{"formula": "monoclinic ZrO2", "sg": "P2_1/c", "case": "substitutional manganese impurity at the zirconium site, charge 0, spin 3/2, about C1 symmetry, nucleus: O with 1 Mn at 1.93 Å and 2 Zr at 2.18 to 2.21 Å, 1.93 Å from the atom with the most spin", "xc": "HSE06", "p-projected spin magnetization within the atom's PAW sphere [electrons]": -0.030}
{"formula": "hydroxylated monoclinic HfO2(-111), with 2.3 terminal OH, 2.3 bridging OH and 2.3 H2O per nm²", "case": "N atom (in C8H26N4Zr; bonded to H, 2 C and Zr; donating an H bond to O; one of 2 alike) of reacted Zr(NMe2)4 (turned into C8H26N4Zr (with H2 from the slab, on O)), coverage 0.76 per nm²", "xc": "HSE06 ΔSCF on r²SCAN+rVV10 geometries", "remark": "not checked against measurements; other products may be lower", "ΔBE(N 1s) relative to N bound to 2 C and Zr in Zr(NMe2)4(g) [eV]": 1.94}
{"formula": "NbN", "sg": "P-6m2", "case": "indium diffusing by the vacancy mechanism, replacing niobium, with a niobium-site vacancy as its partner", "xc": "PBEsol on r²SCAN geometries", "remark": "not checked against measurements; activation energies built on it missed their lab check", "activation energy for migration within the (001) plane [eV]": 3.13, "upper bound on the 3D migration barrier [eV]": 3.40, "E_saddle,max (solute hops) − E_min (solute–vacancy pair) [eV]": 1.40}
{"formula": "polar Pca2₁ phase of Hf0.75Zr0.25O2 with 6.25 cat.% La and compensating vacancies on 1.56% of O sites", "case": "stress-free, single Hf23Zr7La2O63 special quasirandom structure, lowest-barrier path found without constraints for polarization reversal in 32 formula units", "xc": "r2SCAN", "remark": "not checked against measurements", "barrier height for polarization switching [meV per formula unit]": 46.7}
{"formula": "bare Rh(111)", "case": "ordered monolayer of the phosphonic acid C6H7O3P (R-PO(OH)2 → RPO3* + H2, R = phenyl), 4.6 molecules per nm², 2 per cell", "xc": "BEEF-vdW on rev-vdW-DF2 geometries", "remark": "not checked against measurements", "per-molecule reaction energy ΔE_r (from the uncoated surface and gaseous reactant, ΔE_r < 0 favorable) [eV]": -0.42, "φ (uncoated substrate) [eV]": 5.36}
{"formula": "gaseous PtMe3(NH2)", "case": "name: amidotrimethylplatinum", "xc": "binary-encounter-Bethe (BEB) theory on Hartree-Fock orbitals with an ωB97M-V threshold", "remark": "not checked against measurements", "σ_ion (total, electron impact, 10 eV) [Å²]": 0.302, "σ_ion (total, electron impact, 12 eV) [Å²]": 0.882, "σ_ion (total, electron impact, 15 eV) [Å²]": 2.49, "σ_ion (total, electron impact, 20 eV) [Å²]": 6.37, "σ_ion (total, electron impact, 30 eV) [Å²]": 11.9, "σ_ion (total, electron impact, 50 eV) [Å²]": 16.6}
{"formula": "amorphous multicomponent oxide with In, Ga and Zn cations in a mole ratio of 2:1:2", "case": "In atom (bonded to 5 O; 2.42 Å from the defect) at an O vacancy with one H 3.5 Å away (charge -1; as H on metal; the missing O was bonded to 1 In, 1 Ga and 1 Zn; the metals nearest to the vacant site are Zn at 1.7 Å, In at 1.9 Å, In at 2.4 Å, Zn at 3.3 Å and In at 3.4 Å)", "xc": "r2SCAN", "remark": "not checked against measurements; a learned potential made the glass; it may ionize in a larger cell; metals trap two of the electrons, and in HSE06 such forms are almost never as stable as charge +1; without the cell's charged background, about 0.2 eV higher per unit of positive charge; with the core hole its sign may differ", "initial-state ΔBE(In 1s) vs. the In mean in the defect-free film [eV]": -0.34, "initial-state chemical shift of the In 1s XPS binding energy from the same atom's defect-free value [eV]": -0.14}
{"formula": "rutile-phase TiO2 doped substitutionally with 1 Nd in place of Ti and interstitially with 1 H per 16 formula units", "case": "lowest-energy configuration found, relaxed to zero stress, space group P1, parent rutile axes with a ≤ b", "xc": "PBEsol on r²SCAN+rVV10 geometries", "remark": "not checked against measurements; the rutile cell is partly reconstructed; the rutile cell can't hold a distortion that may lower it", "mean Ti Born charge Z* parallel to a [e]": 5.92, "mean Born charge of titanium in the b direction [e]": 5.92, "mean Z*_cc(Ti) [e]": 7.13, "mean Nd Born charge Z* parallel to a [e]": 4.38, "mean Born charge of neodymium in the b direction [e]": 4.34, "mean Z*_cc(Nd) [e]": 4.86}
{"formula": "amorphous In-Ga-Zn oxide (In:Ga:Zn = 1:3:2)", "case": "In atom (bonded to 6 O at 2.16 to 2.26 Å), defect-free, quenched sample 8", "xc": "LAK on r²SCAN geometries", "remark": "such values missed their lab check, which had only other elements; a learned potential made the glass", "C_Q(¹¹⁵In) [MHz]": -64}
{"formula": "rearranged form of bare β-Ga2O3(010), then modified (O replaced by 2 Cl: 0.7 per nm²)", "case": "recoil ejection of GaCl from the surface, whole GaCl group kicked away from the surface along its normal, ligands shared with neighbours included, 3 Ga-O and 1 Cl-Ga surface bonds, Ga 0.93 Å below the topmost atom, 1.37 nm² slab cell at 0 K", "xc": "RPBE on r²SCAN geometries", "remark": "not checked against measurements", "neutral GaCl removal energy at frozen geometry [eV]": 6.19}
{"formula": "wurtzite AlN", "case": "substitutional boron impurity at the aluminum site neighboring a substitutional yttrium impurity at the aluminum site, charge -1, spin 1/2, about Cs symmetry, nucleus: B with 3 N at 1.52 to 1.59 Å and 2 Al at 2.38 to 2.39 Å, part of the defect and with the most spin", "xc": "HSE06", "remark": "in a test radical the isotropic part was over 25% off the all-electron value", "¹¹B Fermi contact term A_iso [MHz]": 82.5, "A_dip(¹¹B) (A∥ = A_iso + 2A_dip) [MHz]": 30.9}
{"formula": "NH2O⁻-induced rupture of the Si–H bond of Si(OH)3-H in aqueous media", "case": "with 3 extra explicit water molecules and 1 M etchant, via an associative route other than the lowest route identified", "xc": "DLPNO-CCSD(T)/CBS//B3LYP-D4 plus ωB97M-V/SMD solvation", "remark": "this method missed its lab check", "Gibbs free energy barrier at 25 °C (largest rise from the reactants or any preceding minimum) [kJ/mol]": 76.4}
{"formula": "Zn7MgSe8", "sg": "F-43m", "case": "substitutional palladium impurity at the zinc site, alloy with ordered site occupancy, 4b crystallographic site with 4 adjacent selenium atoms, 2.47 Å away on average", "xc": "r2SCAN", "remark": "the spin is unsure", "number of unpaired electrons per defect of charge 0": 2, "number of unpaired electrons per defect of charge -1": 1, "m_loc(Pd), q = 0, PAW-sphere projection [Bohr magnetons]": 0.92, "m_loc(Pd), q = -1, PAW-sphere projection [Bohr magnetons]": 0.60}
{"formula": "amorphous TiSi2O6", "case": "one NH3 molecule, at one cell's bottleneck, in a ring of 5 Ti, 7 Si and 12 O atoms, centred 1.95 Å from the nearest atom of the undisturbed glass, closest contact H to O 2.20 Å", "xc": "transition-state theory on r²SCAN+rVV10", "remark": "not checked against measurements; a learned potential made the glass; may hold only below about 10^-7 Pa; a lower path may be missing; uncertain by an order of magnitude or more; a real film may be far more permeable", "common logarithm of that cell's permeation coefficient in mol/(m s Pa) for a dilute gas at 25 °C": -17.4}
{"formula": "β-Si3N4", "case": "substitutional aluminum impurity at the silicon site neighboring a hydrogen interstitial defect, total magnetization (μB): 1 for q = -1, 0 for q = -2", "xc": "DD-r²SCAN + one-dimensional multiphonon theory with HSE06 coupling", "remark": "one charge is never the lowest (negative U); it has rearranged away from the named sites; the pair isn't bound at some charges; one vibration describes it poorly; from an extrapolated curve; other routes probably dominate; depends on where the coupling is taken; such values missed their lab check badly, and real capture can be far faster", "hole capture cross-section σ_p at room temperature via direct multiphonon emission, defect charge q = -2 before capture [cm²]": 1.3e-17}
{"formula": "diamond cubic Si", "sg": "Fd-3m", "case": "C on Si's site next to Te on Si's site, charge +1, spin 1/2, about C3v symmetry, nucleus: Si with 4 Si at 2.35 to 2.36 Å, 3.35 Å from the atom with the most spin, mean of 3 alike", "xc": "PBEsol on HSE06 geometries", "remark": "sensitive to the k-mesh; the isotropic part lacks core polarization", "²⁹Si Fermi contact term [MHz]": -14.4, "anisotropic ²⁹Si hyperfine constant b (A∥ = a + 2b) [MHz]": -3.28}